- CuAl2 in I4/mcm, vacancy-mediated migration of iron, on Al's site, paired with a vacancy of Al: r2SCAN meta-GGA magnetic moment of Fe at the transition state 2.71 μ_B, saddle-point relaxation volume -1.7 Å³, shortest Fe-Cu interatomic distance at the saddle point 2.53 Å, shortest Fe-Al interatomic distance at the saddle point 2.54 Å
- pristine (100)-oriented Si0.5Ge0.5 surface with p(2×2)-ordered asymmetric dimers, recoil ejection of Si from the surface, kick along the outward normal to the Si atom, which has 3 Si-Ge bonds to the surface and lies 0.88 Å below the highest atom, 1.22 nm² cell at 0 K: r²SCAN molecular dynamics (remark: not checked against measurements; from the kinematics of one elastic head-on hit from behind, so not a sputtering threshold) minimum incident He ion energy to reach the recoil threshold 14.3 eV, minimum incident Ne ion energy to reach the recoil threshold 6.40 eV, minimum incident Ar ion energy to reach the recoil threshold 6.42 eV, minimum incident Kr ion energy to reach the recoil threshold 8.28 eV, minimum incident Xe ion energy to reach the recoil threshold 10.7 eV, electron beam energy at the knock-on threshold 74.3 keV
- Li single atom + V_S(top) in free-standing 1H-TaS2 monolayer, where it lands from below: rev-vdW-DF2 Bader charge of Li 0.90 e, m_Hirshfeld(Li) 0.00 μ_B, total magnetic moment 0 μ_B, distance of closest approach between Li and S atoms 2.38 Å, distance of closest approach between Li and Ta atoms 2.98 Å
- an isolated pair of neutral Cu and W atoms, lowest electronic state found, relative to the separate atoms: scalar-relativistic Hartree-Fock (remark: not checked against measurements; lacks spin-orbit coupling, which matters here) energy relative to the separated atoms at R = 1 Å 149.3 eV, energy relative to the separated atoms at R = 1.1 Å 92.93 eV, energy relative to the separated atoms at R = 1.2 Å 58.95 eV, energy relative to the separated atoms at R = 1.3 Å 38.18 eV, energy relative to the separated atoms at R = 1.4 Å 25.30 eV, energy relative to the separated atoms at R = 1.5 Å 17.16 eV
- gas-phase dissociative ionization e⁻ + EtCOOH → CH2C(O)OH + CH3⁺ + 2 e⁻, parent molecule: propionic acid: CCSD(T)//ωB97X-D3(BJ) 0 K thermochemical threshold energy 13.48 eV
- polar o-HfO2 co-doped on the cation sublattice with In (12.5%) and Ta (12.5%), stress-free, one quasi-random Hf24In4Ta4O64 cell: r2SCAN meta-GGA (remark: not checked against measurements) average high-frequency dielectric constant ε∞ 4.80
- silicon substituted for nickel at the (111) twin boundary in MnP-structured NiSi, 0.88 solute atoms per nm²: LAK + Landauer transport (remark: the same calculation in r2SCAN missed its lab check on pure metals' clean boundaries; may not be converged) change in specific resistance relative to the clean grain boundary -0.060 fΩ m², specific resistance (resistance × area) 1.57 fΩ m², average reflection probability R 48.8 %, Landauer conductance per unit area 0.3107 ×10¹⁵ S/m²
- amorphous Ga-Zn oxide (Ga:Zn = 1:1), O atom (neighbours Ga at 1.83 Å (which has 3 O), Ga at 1.86 Å (4 O), Zn at 2.18 Å (4 O); 2.8 Å from the defect) at an O vacancy (charge +1; the missing O was bonded to 1 Ga and 2 Zn; nearest metals Zn at 1.7 Å, Ga at 1.9 Å, Zn at 2.1 Å, Ga at 3.1 Å and Ga at 3.4 Å): r2SCAN meta-GGA (remark: not checked against measurements; a learned potential made the glass; this form is never the stable one in HSE06) Fermi contact coupling A_iso of ¹⁷O -36.1 MHz, ¹⁷O hyperfine principal value (smallest in magnitude) -20.3 MHz, principal value of A(¹⁷O) with the second-largest magnitude -20.5 MHz, largest-magnitude principal component of the oxygen-17 hyperfine interaction -67.5 MHz
- attack of HF(aq) that breaks the Si–N bond of Si(NH2)3-NHSiH3 (a cluster representing silicon nitride), 3 further explicit waters, etchant at 1 mol/L, associative path: ωB97M-V/SMD//B3LYP-D4 (remark: this method missed its lab check; the change with temperature is unreliable; probably overstates the barrier, as another protonated group would leave first; ωB97M-V's Si-N barriers are far below those from measured etch rates) Gibbs free energy of activation ΔG‡ at 80 °C for the greatest climb from the reactants or any previously reached minimum 62.5 kJ mol⁻¹, lg(k/s⁻¹) per bond from Eyring theory at 80 °C and c(etchant) = 1 mol/L 3.6
- In-Ga-Zn oxide (amorphous, 1:3:2 metal atomic ratio), In atom (with a share of the trapped electrons; neighbours O at 2.07, 2.20, 2.28 and 2.44 Å; nearest metal Ga at 2.57 Å; 2.84 Å from the defect) at interstitial H (charge -1; as a hydroxyl; nearest metals Ga at 2.4 Å, Ga at 2.5 Å, Zn at 2.6 Å, Zn at 2.7 Å and In at 2.8 Å): LAK ΔSCF on r²SCAN geometries (remark: not checked against measurements; a learned potential made the glass; metals trap two of the electrons, and in HSE06 such forms are almost never as stable as charge +1; without the cell's charged background, about 0.2 eV higher per unit of positive charge) In 3d core-level shift (CLS) from the mean In binding energy in the pristine film -0.21 eV
- amorphous SiO2 surface bearing 4.1 OH groups per nm², (2,4-dimethylpentadienyl)(ethylcyclopentadienyl)ruthenium adsorbed on a full inhibitor layer of acetic acid (bound by AcOH + OH* → C2H3O2* + H2O; 3.4 per nm²), less one molecule per cell,, 1.45 nm² cell: ωB97M-V//r²SCAN+rVV10 (remark: not checked against measurements; one patch of a glass that a learned potential made; the slab has a lower form) adsorption energy of the intact molecule, negative when bound -0.89 eV
- GaAs in F-43m, As on Ga's site at the Ga core of the 90° Shockley partial, Burgers vector 1/6⟨112⟩, line along ⟨110⟩, glide plane (111), core structure: glide set, with the double-period reconstruction, one defect per 16.0 Å of line: dielectric-dependent r²SCAN hybrid on r²SCAN geometries (remark: the same calculation in r2SCAN missed its lab check in Si; includes the potential of a charged line, which depends on the cell) binding energy to the dislocation (positive = attractive) for a mid-gap Fermi level, charge state +2 at the core and +1 in the bulk 1.64 eV
- GaP in F-43m, ISF lying in the (111) plane, with 2×10²⁰ free holes per cm³: HSE06 on r²SCAN geometries (remark: not checked against measurements) planar fault energy 37.0 mJ/m²
- bulk HfF4 crystal in C2/c, etch reaction HfF4(s) + 2 HCl(g) → HfF2Cl2(g) + 2 HF(g): r²SCAN+rVV10 net reaction energy per atom removed 3.09 eV
- gaseous SiF3(OiPr), name: trifluoro(isopropoxy)silane: B2GP-PLYP-D3(BJ)//ωB97X-D3(BJ) (remark: not checked against measurements) IE_v 11.60 eV, AIE 10.44 eV
- zinc-blende InP, In(i), charge +1, atom: In with 4 P at 2.53 to 2.69 Å and 1 In at 3.09 Å, bonded to the defect's own In: HSE06 ΔSCF on r²SCAN geometries (remark: such values missed their lab check, which had only other elements; one k-point can split like atoms by about 0.3 eV) In 3d core-level shift relative to the perfect crystal 0.40 eV
- Al-doped, O-deficient Pca2_1 HfO2 with Al on 6.25% of cation sites and O vacancies on 1.56% (charge-compensating) plus 1.56% (uncompensated) of the O sites, stress-free, one quasi-random Hf30Al2O62 cell, single domain, axis 1 the long one and 3 along the polarization as counted from fluorite: HSE06 hybrid DFT (remark: not checked against measurements) e33 -1.29 C/m2, e31 -1.96 C/m2, e32 -1.31 C/m2, e15 -0.43 C/m2, e24 0.70 C/m2
- free pair of neutral nitrogen and lanthanum atoms, lowest electronic state found, classical scattering by the repulsive part of the potential, by centre-of-mass energy: scalar-relativistic LDA (remark: not checked against measurements) elastic momentum-transfer cross section Qm at 100 eV 2.92 Å², elastic momentum-transfer cross section Qm at 300 eV 1.78 Å², elastic momentum-transfer cross section Qm at 1000 eV 0.862 Å², elastic momentum-transfer cross section Qm at 3000 eV 0.391 Å²
- monoclinic (P21/c) ZrO2 with Ga on 3.12% of the cation sites and Ta on 3.12% of the cation sites, stress-free, one quasi-random Zr30GaTaO64 cell: r2SCAN meta-GGA (remark: not checked against measurements) pseudocubic short-axis length 5.141 Å, intermediate pseudocubic lattice constant 5.199 Å, long-axis lattice parameter of the pseudocubic cell 5.334 Å
- gas-phase dissociation SiI(OMe)⁺ → Si(OMe) + I⁺: ωB97M-V//ωB97X-D3(BJ) (remark: not checked against measurements) ΔE of dissociation at 0 K 4.74 eV
- the reaction SiF2I2* → SiFI2* + F* on Ni-terminated δ-Ni2Si(100) (axes b < a < c): optB88-vdW//rev-vdW-DF2 (remark: not checked against measurements) ΔEr (each adsorbed species calculated separately) -0.61 eV
- reactant complex (RC) of the oxidative addition IrCl(CO)3(g) + NH3(g) → IrH(NH2)Cl(CO)3(g), singlet: PW6B95-D3(BJ)//ωB97X-D3(BJ) (remark: not checked against measurements) H − H(separated reactants) at 298 K -14.4 kJ mol⁻¹
- diamond cubic Si in Fd-3m, Mn(Si), in its lowest form at each charge: HSE06 hybrid DFT V_rel (q = 0) 5.6 Å³, minimum dE_f/dε over defect orientations for biaxial tensile strain in the (001) plane, charge state 0 -87 meV/%, max. slope of formation energy vs. (001) biaxial tensile strain across orientational variants of the defect, charge 0 45 meV/%, strain derivative of the defect formation energy for uniaxial stress along [110] (tensile strain positive), charge state 0, minimum over defect orientations -41 meV/%, dE_f/dε for uniaxial stress ∥ [110] (ε > 0 in tension, q = 0, max. over orientations) 21 meV/%
- the reaction MoO2Cl2* → MoO2Cl* + Cl* on Si-terminated tetragonal MoSi2(112) precovered with 12.1 O per nm², 1.24 nm² cell: RPBE//rev-vdW-DF2 (remark: the surface itself rearranges; an adsorbed state may be short-lived; it may split as it lands; the layer has a lower arrangement that the search missed; the saddle has no imaginary mode on a rigid slab; the layer rearranges into a higher form than its reference, and a lower one may exist; may include a further rebuilding of the surface; DFT didn't follow the whole path) intrinsic activation energy of the surface step, from the adsorbed reactant 3.14 eV
- the reaction HN(CH3)2* → N(CH3)2* + H* on Si-terminated PtSi(011) (axes b < a < c): harmonic transition-state theory on optB88-vdW//rev-vdW-DF2 (remark: the same calculation in rev-vdW-DF2 missed its lab check on barriers) log10 k_fwd (s⁻¹) at 200 °C 5.2, log10 k_fwd (s⁻¹) at 300 °C 6.6, log10 k_fwd (s⁻¹) at 400 °C 7.6, base-10 logarithm of the per-site reverse rate constant in s⁻¹ at 300 °C and unit coverages 0.7, base-10 logarithm of the reactive sticking coefficient at 300 °C 0.0
- gas-phase dissociative electron attachment e⁻ + SiMe(OMe) → SiMe + OCH3⁻: r²SCAN-D4//ωB97X-D3(BJ) (remark: not checked against measurements) 0 K thermochemical threshold energy 3.07 eV
- twofold-coordinated O with a dangling bond (bonded to two Hf) near the a-HfO2/monolayer-WSe2 interface, 1.6 Å into the amorphous HfO2 from interface 1, Fermi level at the VBM of monolayer WSe2, against H2 molecules: r²SCAN+rVV10 (remark: one site in one model; not checked against measurements) E_f from the H-passivated site, q = -1 1.63 eV
- gaseous W(PF3)2⁺, quartet, cation of: bis(trifluorophosphine)tungsten: B2GP-PLYP-D3(BJ)//ωB97X-D3(BJ) (remark: the doublet is spin-contaminated, so the true gap may differ much; a ground state's spin is unsure) doublet–quartet electronic energy gap (ED − EQ) 0.54 eV
- surface reaction CHC(ads) + O(ads) → C2(ads) + OH(ads) on Mo(111): harmonic transition-state theory on rev-vdW-DF2 (remark: this method missed its lab check on barriers) log10 of the forward reaction rate per site in s⁻¹ at unit coverages and 200 °C 3.8, log10 of the forward reaction rate per site in s⁻¹ at unit coverages and 300 °C 5.4, log10 of the forward reaction rate per site in s⁻¹ at unit coverages and 400 °C 6.5, base-10 logarithm of the per-site reverse rate constant in s⁻¹ at 300 °C and unit coverages 7.9
- amorphous-phase AlF3, reaction Al(HCOO)3* → Al vacancy + Al(HCOO)3(g) at a top Al atom (originally bonded to 5 F), 1.39 nm² cell: r²SCAN+rVV10 (remark: not checked against measurements; one site of one small amorphous model) desorption energy of the etching product 4.42 eV
- an isolated pair of neutral Fe and Pd atoms, lowest electronic state found, relative to the separate atoms: scalar-relativistic Hartree-Fock (remark: not checked against measurements) energy relative to the separated atoms at R = 0.3 Å 7720.7 eV, energy relative to the separated atoms at R = 0.35 Å 5187.9 eV, energy relative to the separated atoms at R = 0.4 Å 3605.5 eV, energy relative to the separated atoms at R = 0.45 Å 2581.8 eV, energy relative to the separated atoms at R = 0.5 Å 1901.6 eV, energy relative to the separated atoms at R = 0.6 Å 1021.0 eV
- CH3CH2CH3* → CH3CHCH3* + H* on the Al-terminated Al3Ti(110) surface: RPBE//rev-vdW-DF2 (remark: the reactant is unbound in this method, so this means little) intrinsic activation energy of the surface step, from the adsorbed reactant 1.84 eV